Calculated properties

compound & case & method & remark & result \\
\hline
low-density a-InGaZnO4 model with ρ = 5.24 g·cm⁻³ & Ga atom (bonded to 4 O at 1.85 to 1.91 Å), no defects, quench #5 & r²SCAN with semicore states & such values missed their lab check; a learned potential made the glass & ⁷¹Ga NMR quadrupolar coupling parameter C_Q 14.6 MHz \\
amorphous In-Ga-Zn oxide (In:Ga:Zn = 3:2:1) & Ga atom (bonded to 5 O; to 6 O without the defect; 2.37 Å from the defect) at an O vacancy (charge 0; the missing O was bonded to 2 In and 2 Ga; nearest metals In at 1.9 Å, Ga at 2.2 Å, In at 2.3 Å, Ga at 2.4 Å and In at 2.9 Å) & LAK on r²SCAN geometries & such values missed their lab check; a learned potential made the glass & ⁷¹Ga NMR quadrupolar coupling parameter C_Q -7.4 MHz \\
a-In–Ga–Zn–O with cation ratio In:Ga:Zn = 1:3:2 & Ga atom (bonded to 4 O; 3.51 Å from the defect) at an O vacancy holding two H (charge +2; as one H on metal and a hydroxyl; the missing O was bonded to 2 In and 1 Ga; nearest metals Ga at 1.9 Å, In at 2.1 Å, In at 2.2 Å, Ga at 3.2 Å and Ga at 3.2 Å) & r2SCAN meta-GGA & such values missed their lab check; a learned potential made the glass & ⁷¹Ga NMR quadrupolar coupling parameter C_Q 15.0 MHz; EFG tensor asymmetry 0.17 \\
non-crystalline Ga2O3 & Ga atom (bonded to 4 O at 1.83 to 1.90 Å) (the lower in coupling of 2 such), no defects, quench #1 & LAK on r²SCAN geometries & such values missed their lab check; a learned potential made the glass & ⁷¹Ga NMR quadrupolar coupling parameter C_Q -25.6 MHz \\